We ran HSE06 hybrid DFT on Ga_Si near the a-SiO2/a-InGaZnO4 interface (5.7 Å into the amorphous SiO2 from interface 2, at a site bonded to 4 O) (remark: one site in one model; a metastable level; involves a charge at which the stack's own anions bond to each other; this method missed its lab check) and found that its (+1/0) charge transition level above the VBM of amorphous InGaZnO4 is 1.46 eV, its CTL (+1/0) depth below the a-InGaZnO4 CBM is 1.16 eV, its (+1/0) charge transition level above the VBM of amorphous SiO2 is 2.24 eV and its CTL (+1/0) depth below the a-SiO2 CBM is 5.23 eV. When extra Cl atom at an interstitial site near the amorphous Al2O3/amorphous InGaZnO4 interface (0.9 Å into the amorphous InGaZnO4 from interface 1, bonded to 1 Ga + 1 Zn at charge +1, bonded to 1 Ga + 1 Zn at charge -1) is calculated with HSE06 hybrid DFT (remark: one site in one model; includes a wider rearrangement of the stack; involves a charge at which the stack's own anions bond to each other; the defect moves or rebonds away from this site; not converged with the cell's size; this method missed its lab check), the (+1/-1) charge transition level above the VBM of amorphous InGaZnO4 is 1.13 eV, the CTL (+1/-1) depth below the a-InGaZnO4 CBM is 1.50 eV, the (+1/-1) charge transition level above the VBM of amorphous Al2O3 is 0.73 eV and the CTL (+1/-1) depth below the a-Al2O3 CBM is 4.71 eV.